Simulation summary

compound, system, functional, remark, result
"β-Si3N4(0001) (NH2: 6.0 nm⁻², NH: 6.0 nm⁻²)", "band of the symmetric B-H stretch of BH2 bonded to B and N (2 modes per cell) at the reacting site after the step N-H* + B2H6 → N-B2H5* + H2, 1.5 nm² cell", rev-vdW-DF2, not checked against measurements; the product may have lower forms, out-of-plane IR intensity per cell 17 km/mol
α-cristobalite SiO2(101) with 4.9 single silanols per nm², "band of the bend of OH bonded to Si (one mode per cell) at the reacting site before the step Hf-O-H* + GaMe3 → Hf-O-GaMe2* + CH4 (earlier: HfCl4 binds at O-H and loses Cl as HCl, then H2O replaces the grafted group's Cl with OH, releasing HCl (three times)), 1.6 nm² cell", GGA-PBEsol, "not checked against measurements; rough, from few k-points", IR intensity per cell summed over both in-plane directions 41 km/mol
bare Ru(0001), "band of the Si-F stretch of F bonded to Si (the higher in wavenumber of 2 such; one mode per cell) at the reacting site before the step F* + SiF3* → SiF4 (earlier: SiF4 dissociates at its bond to F), 1.0 nm² cell", r²SCAN+rVV10, not checked against measurements, out-of-plane IR intensity per cell 76 km/mol
bare W(110), "band of the skeletal bend at N bonded to two C and two W (mixed with the rock of CH3 bonded to N; the highest in wavenumber of 3 such; one mode per cell) at the reacting site after the step SiMe3(NMe2) → SiMe3* + NMe2*, 1.1 nm² cell", r²SCAN+rVV10, not checked against measurements; the product may have lower forms, out-of-plane IR intensity per cell 0.0 km/mol